First-principles data

InGa3O6 [R3]
functional: PBE
conduction-band effective mass: 0.18 m0

TlInGeCl3I3 [R3m]
functional: revPBE
remark: doubtful: the gap is so narrow that the bands may be inverted
conduction-band effective mass: 0.24 m0

BiSbSe₃ [C2/m], sheet, 1 layer thick
functional: revPBE+D3(BJ)
conduction-band effective mass: 0.18 m0

Cd₃Mg₄O₇ [C2/m]
functional: PBE
conduction-band effective mass: 0.22 m0

InAlSc₄N₆ [C2/m]
functional: mBJ
conduction-band effective mass: 0.53 m0

epsilon-InSe [P-6m2], sheet, 1 layer
functional: PBE+D3(BJ)
conduction-band effective mass: 0.18 m0

SnPtS4 [C2/m]
functional: rev-vdW-DF2
conduction-band effective mass: 0.41 m0

rhombohedral Bi₂Te₃ [R-3m], sheet, layer count 2
functional: LDA (VWN)
conduction-band effective mass: 0.08 m0

Al₂Ga₂InN₅ [Cm]
functional: PBEsol
conduction-band effective mass: 0.19 m0

ZnPt₃SO₅ [Pm]
functional: r2SCAN
conduction-band effective mass: 0.58 m0

Ge2TiSiN4O2 [P1]
functional: PBEsol
remark: doubtful
conduction-band effective mass: 1.50 m0

AlInCdO₄ [R3m]
functional: BLYP
conduction-band effective mass: 0.25 m0

LiCuInGaO4 [P3m1]
functional: revPBE+D3(BJ)+U
conduction-band effective mass: 0.33 m0

BiSbTe₃ [R3m], sheet, layer count 3
functional: PBE+D3(BJ)
conduction-band effective mass: 0.09 m0

Sn₂SiGeO₈ [Pm]
functional: PBEsol
conduction-band effective mass: 0.24 m0

GaAlSc₂Mg₂O₈ [Pm]
functional: LDA
conduction-band effective mass: 0.46 m0